Calculated properties

Ba2CeOsO6 [Fm-3m] was studied in r2SCAN meta-GGA, where its ΔHf equals -2.7 eV atom⁻¹.
Ca3AgAlAs2Se2 [P2/m] was studied in HSE06 hybrid DFT, where its net magnetization equals 0.0 μB/atom.
Within r2SCAN meta-GGA, B19 MoIr [Pmma] is found to have a ρ of 16.24 g/cm^3, a signed distance to the hull of all other phases (positive above) of -69 meV atom⁻¹, a cohesive energy of 6.72 eV atom⁻¹ and a D(EF) of 0.65 per eV per atom.
Within r2SCAN meta-GGA, Al8Mo11ReN24 [Amm2] is found to have a modulus of rigidity of 200 GPa and a tensile modulus of 488 GPa.